[DFT-r2SCAN] K2PdS2 [Immm], at 600 K: median free path (heat carriers) = 6.5 nm, median speed (heat carriers) = 2.4 km/s, median lifetime (heat carriers) = 2.4 ps
[DFT-r2SCAN] P2Te2O9 [Cc, #9], 300 K: median free path (heat carriers) = 43 nm, median speed (heat carriers) = 2.6 km/s, median lifetime (heat carriers) = 16 ps
[DFT-r2SCAN] SrGe2B2O8 [Pnma, #62], 300 K: median free path (heat carriers) = 32 nm, median speed (heat carriers) = 3.1 km/s, median lifetime (heat carriers) = 11 ps
[r²SCAN+U] Pr2NiO4 [P4_2/ncm, #138], 300 K: median free path (heat carriers) = 16 nm, median speed (heat carriers) = 2.9 km/s, median lifetime (heat carriers) = 5.2 ps
[DFT-r2SCAN] NaYS2 [R-3m, #166], 600 K: median free path (heat carriers) = 8.0 nm, median speed (heat carriers) = 2.7 km/s, median lifetime (heat carriers) = 2.9 ps
[r²SCAN+U] Ca2MnWO6 [R3, #146], 300 K: median free path (heat carriers) = 27 nm, median speed (heat carriers) = 3.0 km/s, median lifetime (heat carriers) = 8.5 ps
[DFT-r2SCAN] Al4CO4 [Cmc2_1, #36], 300 K: median free path (heat carriers) = 200 nm, median speed (heat carriers) = 4.6 km/s, median lifetime (heat carriers) = 41 ps
[r²SCAN+U] Sr2Mn(BO3)2 [C2/m, #12], 600 K: median free path (heat carriers) = 5.3 nm, median speed (heat carriers) = 2.9 km/s, median lifetime (heat carriers) = 1.6 ps